Crystal  Space group  Case  Theory  Remark  Maximum zone-center phonon frequency (no LO-TO splitting) [cm⁻¹]
TiWRu₄Al₂  P4/mmm  -  PBEsol  without LO-TO splitting  376
Cu₃ZnGa₂  P4/mmm  keeping the Ir₃ZnGa₂ lattice  PBEsol  without LO-TO splitting  172
anti-ThCr2Si2-type Gd₂BiO₂  -  -  r2SCAN  without LO-TO splitting  508
ScNaTe2  P-421m  -  AM05  without LO-TO splitting  256
LiBaBi  P-6m2  -  AM05  without LO-TO splitting  330
In4AlAs4Sb  R3m  -  r2SCAN  without LO-TO splitting  353
VBiO₅  C2/c  keeping the VSbO₅ lattice  HISS  without LO-TO splitting  1012
CuMnAs  P4/nmm  (001) biaxial strain, ε∥ = -3%, ε⊥ = 0  PBEsol  not the ground state; without LO-TO splitting  286